AlBa4P4 (P4_2/nmc) | r2SCAN+rVV10 | E_f: -1.16 eV atom⁻¹
ScLiOSe (I-4m2) | r2SCAN | E_f: -2.49 eV atom⁻¹
Co4La3Ge4 (C2/m) | r2SCAN | E_f: -0.51 eV atom⁻¹
InK2RbSb2 (Ibam) | r2SCAN+rVV10 | E_f: -0.55 eV atom⁻¹
LaYAu2Ga2 (P-3m1) | r2SCAN | E_f: -0.89 eV atom⁻¹
AlNiNa2F7 (Imma) | r2SCAN+U | E_f: -3.17 eV atom⁻¹
Fe2NbTaSb2 (Pm) | r2SCAN | E_f: -0.22 eV atom⁻¹
SnIn8Ag2 (P-1) | r2SCAN | E_f: 0.01 eV atom⁻¹
Al3Ga5Sr2 (P-4m2) | r2SCAN | E_f: -0.40 eV atom⁻¹
GaPtCaSr (Amm2) | r2SCAN | E_f: -0.76 eV atom⁻¹
Y2ScAs3 (P-3m1) | r2SCAN | E_f: -1.73 eV atom⁻¹
Ba6Mg23In (Fm-3m) | r2SCAN | E_f: -0.07 eV atom⁻¹
InIr4La2Si3 (P-4m2) | r2SCAN | E_f: -0.94 eV atom⁻¹
GaBa2LiSe4 (P2_1/m) | r2SCAN+rVV10 | E_f: -1.73 eV atom⁻¹
SnCo5Sc2B2 (P4/mbm) | r2SCAN | E_f: -0.41 eV atom⁻¹
Tl3Ca2US6 (C2/m) | r2SCAN+rVV10 | E_f: -1.50 eV atom⁻¹
AlAuCu (Ama2) | r2SCAN | E_f: -0.29 eV atom⁻¹
La2GaAl (P4/mmm) | r2SCAN | E_f: -0.50 eV atom⁻¹
BiNdNa2S4 (P2/m) | r2SCAN | E_f: -1.48 eV atom⁻¹
Ca2Au3ZnGe4 (P-4m2) | r2SCAN | E_f: -0.46 eV atom⁻¹
UPb2SrSe6 (R3) | r2SCAN+rVV10 | E_f: -1.10 eV atom⁻¹
MoVF6 (Fm-3m) | r2SCAN+U | E_f: -2.97 eV atom⁻¹
SiTeI (C2/m) | r2SCAN+rVV10 | E_f: -0.20 eV atom⁻¹
BiAu4Sb3 (Pm-3m) | r2SCAN | E_f: 0.00 eV atom⁻¹
PbAgTlCl4 (P2_1/m) | r2SCAN+rVV10 | E_f: -1.11 eV atom⁻¹
SnZnCaF6 (P312) | r2SCAN | E_f: -2.97 eV atom⁻¹
NaBiMoO8S (I-4) | r2SCAN | E_f: -1.83 eV atom⁻¹
TlLaP2Se6 (P21/c) | r2SCAN+rVV10 | E_f: -0.83 eV atom⁻¹
Ga4Zn7Ag (P-3m1) | r2SCAN | E_f: 0.06 eV atom⁻¹
K3ClF6 (P2_1/c) | r2SCAN | E_f: -2.06 eV atom⁻¹
Y11Ir5O28 (P1) | r2SCAN | E_f: -2.78 eV atom⁻¹
GaRuY2C (P4/mmm) | r2SCAN | E_f: -0.54 eV atom⁻¹